DFT results

We ran HSE06 on t-phase HfO2 (P42/nmc) doped with 3.12% Sc (cation-site basis) and 1.56% F (anion-site basis) (stress-free, one quasi-random Hf31ScO63F cell) (remark: not checked against measurements; the tetragonal cell is distorted, and is tetragonal only on average) and found that its mean electronic dielectric constant is 4.37.
We ran PBEsol on monoclinic Hf0.5Zr0.5O2, space group P21/c, doped with lead (9.38% of cation sites) and containing 4.69% compensating oxygen vacancies (stress-free, one quasi-random Zr15Hf14Pb3O61 cell) (remark: not checked against measurements) and found that its mean electronic dielectric constant is 5.29.
When tetragonal (P42/nmc) ZrO2 with Al on 6.25% of the cation sites and Ta on 6.25% of the cation sites (stress-free, one quasi-random Zr28Al2Ta2O64 cell) is calculated with PBEsol (remark: not checked against measurements; the tetragonal cell is distorted, and is tetragonal only on average; the cell is held, and may deform if free), the mean electronic dielectric constant is 5.44.
We ran PBEsol on P42/nmc-phase Hf0.5Zr0.5O2 with 12.5% Gd and 6.25% Ge cation substitution, compensated by vacancies on 3.12% of the O sites (stress-free, one quasi-random Hf13Zr13Gd4Ge2O62 cell) (remark: not checked against measurements) and found that its mean electronic dielectric constant is 5.20.
When polar orthorhombic (Pca21) HfO2 with Co on 3.12% of the cation sites and compensating vacancies on 1.56% of the O sites (stress-free, one quasi-random Hf31CoO63 cell) is calculated with r²SCAN (remark: not checked against measurements), the mean electronic dielectric constant is 4.69.
We ran PBEsol on monoclinic ZrO2, space group P21/c, doped with bismuth (12.5% of cation sites) and containing 3.12% compensating oxygen vacancies (stress-free, one quasi-random Zr28Bi4O62 cell) (remark: not checked against measurements) and found that its mean electronic dielectric constant is 5.44.
We ran PBEsol on monoclinic (P21/c) Hf0.5Zr0.5O2 with Co on 6.25% of the cation sites and compensating vacancies on 3.12% of the O sites (stress-free, one quasi-random Hf15Zr15Co2O62 cell) (remark: not checked against measurements) and found that its mean electronic dielectric constant is 5.17.
We ran PBEsol on Gd-doped tetragonal (P42/nmc) Hf0.5Zr0.5O2 with Gd on 12.5% of cation sites and compensating vacancies on 3.12% of O sites (clamped to the polar phase's (001) plane at 0% biaxial strain, in its own lowest orientation, one quasi-random Hf14Zr14Gd4O62 cell) (remark: not checked against measurements; the tetragonal cell is distorted, and is tetragonal only on average) and found that its mean electronic dielectric constant is 5.24.
We ran HSE06 on P42/nmc-phase ZrO2 with 6.25% Gd and 3.12% Ce cation substitution, compensated by vacancies on 1.56% of the O sites (stress-free, one quasi-random Zr29Gd2CeO63 cell) (remark: not checked against measurements) and found that its mean electronic dielectric constant is 4.71.
We ran r²SCAN on Hf0.5Zr0.5O2 with the monoclinic P21/c structure and dual cation substitution by Sc (3.12%) and P (3.12%) (stress-free, one quasi-random Hf15Zr15ScPO64 cell) (remark: not checked against measurements) and found that its mean electronic dielectric constant is 4.62.
We ran LDA on the polar Pca2₁ phase of HfO2 with 6.25 cat.% Ta and N on 3.12% of anion sites (stress-free, one quasi-random Hf30Ta2O62N2 cell) (remark: not checked against measurements) and found that its mean electronic dielectric constant is 5.35.
When tetragonal (P42/nmc) Hf0.5Zr0.5O2 with Si on 6.25% of the cation sites (stress-free, one quasi-random Hf15Zr15Si2O64 cell) is calculated with r²SCAN (remark: not checked against measurements; the tetragonal cell is distorted, and is tetragonal only on average; the cell is held, and may deform if free), the mean electronic dielectric constant is 4.78.
When tetragonal (P42/nmc) ZrO2 doped with Sn on 6.25% of the cation sites, plus uncompensated vacancies on 1.56% of the O sites (stress-free, one quasi-random Zr30Sn2O63 cell) is calculated with HSE06 (remark: not checked against measurements; the tetragonal cell is distorted, and is tetragonal only on average), the mean electronic dielectric constant is 4.76.
We ran LDA on polar orthorhombic (Pca21) ZrO2 with Y on 12.5% of the cation sites, Ge on 6.25% of the cation sites and compensating vacancies on 3.12% of the O sites (stress-free, one quasi-random Zr26Y4Ge2O62 cell) (remark: not checked against measurements; the polar phase is strongly distorted) and found that its mean electronic dielectric constant is 5.23.
We ran r²SCAN on tetragonal (P42/nmc) ZrO2 with La on 6.25% of the cation sites and compensating vacancies on 1.56% of the O sites (clamped to the polar phase's (111) plane at -2% biaxial strain, in its own lowest orientation, one quasi-random Zr30La2O63 cell) (remark: not checked against measurements; the tetragonal cell is distorted, and is tetragonal only on average) and found that its mean electronic dielectric constant is 4.98.
We ran LDA on tetragonal (P42/nmc) ZrO2 with Y on 12.5% of the cation sites and compensating vacancies on 3.12% of the O sites, with the dopants filling adjacent cation planes in turn, normal to the polar phase's a axis (stress-free, Zr28Y4O62 cell) and found that its mean electronic dielectric constant is 5.37.
When polar o-HfO2 with 18.8% of the cations replaced by Al and 4.69% of the O sites left vacant as compensation (stress-free, one quasi-random Hf26Al6O61 cell) is calculated with PBEsol (remark: not checked against measurements; the polar phase is strongly distorted), the mean electronic dielectric constant is 4.79.
When Er-doped tetragonal (P42/nmc) HfO2 with Er on 6.25% of cation sites and compensating vacancies on 1.56% of O sites (clamped to the polar phase's (001) plane at -2% biaxial strain, in its own lowest orientation, one quasi-random Hf30Er2O63 cell) is calculated with r²SCAN (remark: not checked against measurements), the mean electronic dielectric constant is 4.71.
When t-phase (P42/nmc) Hf0.25Zr0.75O2 with an uncompensated O-vacancy concentration of 3.12% of O sites (stress-free, one quasi-random Zr24Hf8O62 cell) is calculated with HSE06 (remark: not checked against measurements), the mean electronic dielectric constant is 5.05.
When (Y, Ta)-codoped t-HfO2 (P42/nmc) with dopants on 3.12% and 3.12% of cation sites, respectively (stress-free, one quasi-random Hf30YTaO64 cell) is calculated with r²SCAN (remark: not checked against measurements; the tetragonal cell is distorted, and is tetragonal only on average; the cell is held, and may deform if free), the mean electronic dielectric constant is 4.72.
We ran r2SCAN+rVV10 on polar o-HfO2 with 6.25% of the cations replaced by Mg and 3.12% of the O sites left vacant as compensation (stress-free, one quasi-random Hf30Mg2O62 cell) (remark: not checked against measurements) and found that its mean electronic dielectric constant is 4.59.
We ran HSE06 on ZrO2 with the monoclinic P21/c structure and dual cation substitution by La (6.25%) and Mo (3.12%) (stress-free, one quasi-random Zr29La2MoO64 cell) (remark: not checked against measurements) and found that its mean electronic dielectric constant is 4.54.
When the polar Pca2₁ phase of ZrO2 with 6.25 cat.% Al and 3.12 cat.% W (stress-free, one quasi-random Zr29Al2WO64 cell) is calculated with r²SCAN (remark: not checked against measurements), the mean electronic dielectric constant is 4.95.
When Ca-doped tetragonal (P42/nmc) HfO2 with Ca on 3.12% of cation sites and compensating vacancies on 1.56% of O sites (clamped to the polar phase's (111) plane at +2% biaxial strain, in its own lowest orientation, one quasi-random Hf31CaO63 cell) is calculated with LDA (remark: not checked against measurements; the tetragonal cell is distorted, and is tetragonal only on average), the mean electronic dielectric constant is 5.08.
We ran PBEsol on Sr-doped tetragonal (P42/nmc) ZrO2 with Sr on 3.12% of cation sites and compensating vacancies on 1.56% of O sites (clamped to the polar phase's (001) plane at -1% biaxial strain, in its own lowest orientation, one quasi-random Zr31SrO63 cell) (remark: not checked against measurements) and found that its mean electronic dielectric constant is 5.50.
We ran r²SCAN on Hf0.25Zr0.75O2, polar orthorhombic phase (Pca21) (stress-free, one quasi-random Zr24Hf8O64 cell) (remark: not checked against measurements) and found that its mean electronic dielectric constant is 4.96.
We ran r²SCAN on Al-doped tetragonal (P42/nmc) HfO2 with Al on 12.5% of cation sites and compensating vacancies on 3.12% of O sites (clamped to the polar phase's (001) plane at -2% biaxial strain, in its own lowest orientation, one quasi-random Hf28Al4O62 cell) (remark: not checked against measurements; the tetragonal cell is distorted, and is tetragonal only on average) and found that its mean electronic dielectric constant is 4.44.
When Hf0.5Zr0.5O2 with the monoclinic P21/c structure and dual cation substitution by Y (12.5%) and Nb (12.5%) (stress-free, one quasi-random Hf12Zr12Y4Nb4O64 cell) is calculated with r²SCAN (remark: not checked against measurements), the mean electronic dielectric constant is 4.81.
We ran LDA on (Al, V)-codoped t-ZrO2 (P42/nmc) with dopants on 6.25% and 6.25% of cation sites, respectively (stress-free, one quasi-random Zr28Al2V2O64 cell) (remark: not checked against measurements; the tetragonal cell is distorted, and is tetragonal only on average) and found that its mean electronic dielectric constant is 5.51.
When Yb-doped tetragonal (P42/nmc) Hf0.5Zr0.5O2 with Yb on 18.8% of cation sites and compensating vacancies on 4.69% of O sites (stress-free, one quasi-random Hf13Zr13Yb6O61 cell) is calculated with r²SCAN (remark: not checked against measurements; the tetragonal cell is distorted, and is tetragonal only on average; nearer to cubic than to tetragonal), the mean electronic dielectric constant is 4.70.
We ran r2SCAN+rVV10 on Mo-substituted orthorhombic Pca2_1 ZrO2 (Mo on 12.5% of cation sites) compensated by vacancies on 6.25% of cation sites (stress-free, one quasi-random Zr26Mo4O64 cell) (remark: not checked against measurements) and found that its mean electronic dielectric constant is 5.18.
We ran PBEsol on monoclinic (P21/c) Hf0.5Zr0.5O2 with Y on 6.25% of the cation sites and Ta on 6.25% of the cation sites (stress-free, one quasi-random Hf14Zr14Y2Ta2O64 cell) (remark: not checked against measurements) and found that its mean electronic dielectric constant is 5.14.